Calculated properties

## BiVO₄ (C2, monoclinic)
r2SCAN shifted to the HSE06 gap + spin-orbit coupling results
nb(589 nm): 2.13
RI at 589 nm (4° from the c axis): 2.17
refractive index at 589 nm nearly parallel to a*: 2.37
lab value: BiVO4 (phase not stated): refractive index = 2.45 (single crystal, at 670 nm, mean refractive index)

## K₂PdTe₃O₁₂ (R-3m, rhombohedral)
r2SCAN shifted to the HSE06 gap results
real part of the refractive index at 589 nm with the electric field perpendicular to c: 2.07
refractive index along the c axis at 589 nm: 2.11

## K2CoBr2F2 (C2/m)
r2SCAN+U shifted to the HSE06 gap results
refractive index at 589 nm in a direction 18° from the a axis: 1.62
RI at 589 nm (13° from the c axis): 1.69
nb(589 nm): 1.71

## Na₂PbHf₃O₈ (R3m, rhombohedral)
r2SCAN shifted to the HSE06 gap results
real part of the refractive index at 589 nm with the electric field perpendicular to c: 2.02
refractive index along the c axis at 589 nm: 1.90

## Ca₄Sb₂Te (I-42d, tetragonal)
r2SCAN+rVV10 shifted to the HSE06 gap results
real part of the refractive index at 589 nm with the electric field perpendicular to c: 3.63
refractive index along the c axis at 589 nm: 3.70

## SrIn₂S₄ (Fddd, orthorhombic)
r2SCAN+rVV10 shifted to the HSE06 gap results
refractive index at 589 nm for light polarized along a: 2.53
nb(589 nm): 2.33
refractive index along the c axis at 589 nm: 2.36

## Cs₂NaTlI₄ (P2/m, monoclinic)
r2SCAN shifted to the HSE06 gap + spin-orbit coupling results
index of refraction at 589 nm almost perpendicular to the ab-plane: 1.96
nb(589 nm): 1.98
refractive index at 589 nm in a direction 7° from the a axis: 1.99

## Cs₃Mn₃V₄O₁₆ (P-1, triclinic)
r2SCAN+U shifted to the HSE06 gap results
refractive index at 589 nm in a direction 13° from the b axis: 1.90
RI at 589 nm (40° from the c axis): 2.03
refractive index at 589 nm in a direction 38° from the a axis: 2.05

## Th₃AmO₈ (R-3m, rhombohedral)
r2SCAN shifted to the HSE06 gap results
real part of the refractive index at 589 nm with the electric field perpendicular to c: 2.13
refractive index along the c axis at 589 nm: 2.16

## Mg₂TeI₂ (R-3m, rhombohedral)
r2SCAN+rVV10 shifted to the HSE06 gap results
real part of the refractive index at 589 nm with the electric field perpendicular to c: 2.46
refractive index along the c axis at 589 nm: 2.38

## CO₂ (P4₂/mnm, tetragonal)
r2SCAN+rVV10 shifted to the HSE06 gap results
real part of the refractive index at 589 nm with the electric field perpendicular to c: 1.60
refractive index along the c axis at 589 nm: 1.34
lab value: CO2 (cubic): refractive index = 1.4 (at 589 nm, solid CO2); CO2 (solid, Pa-3): refractive index = 1.41 (at 589 nm)

## CoMn₂Ti₃(PO₄)₆ (P1, triclinic)
r2SCAN+U shifted to the HSE06 gap results
refractive index at 589 nm in a direction 55° from the a axis: 1.88
refractive index at 589 nm in a direction 55° from the b axis: 1.89
RI at 589 nm (34° from the c axis): 1.92

## C₁₀H₈Cl₂CuN₂ (C2/c, monoclinic)
r2SCAN+rVV10 shifted to the HSE06 gap results
RI at 589 nm (27° from the c axis): 1.61
nb(589 nm): 2.00
refractive index at 589 nm in a direction 48° from the a axis: 2.16

## CsV₃O₆(TeO₃)₂ (P6₃, hexagonal)
r2SCAN shifted to the HSE06 gap results
real part of the refractive index at 589 nm with the electric field perpendicular to c: 2.31
refractive index along the c axis at 589 nm: 2.07

## RbNaPdF₆ (P312, trigonal)
r2SCAN shifted to the HSE06 gap results
real part of the refractive index at 589 nm with the electric field perpendicular to c: 1.53
refractive index along the c axis at 589 nm: 1.52

## HgCdIn2I4 (C2/m)
r2SCAN+rVV10 shifted to the HSE06 gap results
RI at 589 nm (16° from the c axis): 2.94
refractive index at 589 nm in a direction 42° from the a axis: 3.43
nb(589 nm): 3.67

## SrZnCo₂F₈ (P2/m, monoclinic)
r2SCAN+U shifted to the HSE06 gap results
refractive index at 589 nm in a direction 23° from the a axis: 1.50
RI at 589 nm (25° from the c axis): 1.52
nb(589 nm): 1.54

## PdBr₂ (C2/c, monoclinic)
r2SCAN+rVV10 shifted to the HSE06 gap results
nb(589 nm): 2.10
refractive index along the c axis at 589 nm: 2.93
RI (589 nm, ⊥ bc plane): 3.00

## Na₂LiScBr₆ (R3, rhombohedral)
r2SCAN+rVV10 shifted to the HSE06 gap results
real part of the refractive index at 589 nm with the electric field perpendicular to c: 1.87
refractive index along the c axis at 589 nm: 1.88

## two-layer pseudowollastonite (CaSiO₃) (C2/c, monoclinic)
r2SCAN shifted to the HSE06 gap results
nb(589 nm): 1.63
refractive index at 589 nm in a direction 5° from the a axis: 1.63
index of refraction at 589 nm almost perpendicular to the ab-plane: 1.66
lab value: refractive index = 1.61 (pseudowollastonite, at 589 nm, in the basal plane)

## TlHgBr₃ (P2₁/m, monoclinic)
r2SCAN+rVV10 shifted to the HSE06 gap results
refractive index along the c axis at 589 nm: 2.16
nb(589 nm): 2.27
RI (589 nm, ⊥ bc plane): 2.39

## LiNiCl₄ (P-1, triclinic)
r2SCAN+U+rVV10 shifted to the HSE06 gap results
RI at 589 nm (36° from the c axis): 1.81
refractive index at 589 nm in a direction 24° from the a axis: 1.84
refractive index at 589 nm in a direction 48° from the b axis: 3.16

## AgCuSe (Cm)
r2SCAN shifted to the HSE06 gap results
refractive index n for 589 nm light polarised normal to (001): 3.71
nb(589 nm): 3.96
refractive index at 589 nm for light polarized along a: 4.47

## ordered ZrPtSn₀.₅Ge₀.₅ (Pm, monoclinic)
r2SCAN shifted to the HSE06 gap results
nb(589 nm): 5.05
refractive index at 589 nm in a direction 8° from the a axis: 5.06
index of refraction at 589 nm almost perpendicular to the ab-plane: 5.06

## C₇H₆N₂O₅ (Cc, monoclinic)
r2SCAN+rVV10 shifted to the HSE06 gap results
refractive index at 589 nm in a direction 8° from the a axis: 1.62
index of refraction at 589 nm almost perpendicular to the ab-plane: 2.00
nb(589 nm): 2.01

## Zn₂PAt (I-42d, tetragonal)
r2SCAN shifted to the HSE06 gap + spin-orbit coupling results
real part of the refractive index at 589 nm with the electric field perpendicular to c: 3.10
refractive index along the c axis at 589 nm: 2.99

## TmScGe2O7 (C2)
r2SCAN shifted to the HSE06 gap results
RI at 589 nm (5° from the c axis): 1.80
nb(589 nm): 1.83
refractive index at 589 nm nearly parallel to a*: 1.84

## Tl₂PtS₂ (Pbam, orthorhombic)
r2SCAN shifted to the HSE06 gap results
refractive index at 589 nm for light polarized along a: 4.06
nb(589 nm): 3.93
refractive index along the c axis at 589 nm: 5.04

## Cs₂Pt₃NpS₆ (Fmmm, orthorhombic)
r2SCAN+rVV10 shifted to the HSE06 gap results
refractive index at 589 nm for light polarized along a: 3.25
nb(589 nm): 2.56
refractive index along the c axis at 589 nm: 3.41

## Li₂Sn(OH)₆·2H₂O (P2₁/c, monoclinic)
r2SCAN shifted to the HSE06 gap results
nb(589 nm): 1.56
refractive index at 589 nm in a direction 29° from the a axis: 1.56
RI at 589 nm (47° from the c axis): 1.57

## Hf₂Rh₂BiSb (Pm, monoclinic)
r2SCAN shifted to the HSE06 gap results
refractive index at 589 nm for light polarized along a: 4.70
nb(589 nm): 4.71
refractive index n for 589 nm light polarised normal to (001): 4.73

## Ba₄OI₆ (P6₃mc, hexagonal)
r2SCAN+rVV10 shifted to the HSE06 gap results
real part of the refractive index at 589 nm with the electric field perpendicular to c: 2.04
refractive index along the c axis at 589 nm: 2.05